Calculated properties

Mn substitution for Ru at the coincidence-lattice interface between RuAl(110) and O-terminated α-quartz SiO₂(0001) (one solute atom per 1.26 nm², matched at 10:6 surface cells, rotated by 0°, SiO2 strained by 1.1% and -1%) was studied in r2SCAN meta-GGA (remark: not checked against measurements; an idealized interface, with no sites tried inside the SiO2; the partner has distorted; the host has moments that may be an artifact; the interface was relaxed in a higher electronic state; the conductor would break within itself first; the fracture surfaces are metastable; the bare oxygen-rich face may have a lower form), where its free-surface segregation energy (substitutional, bulk RuAl reference, solute on the RuAl fracture face, negative = binding) equals -0.88 eV.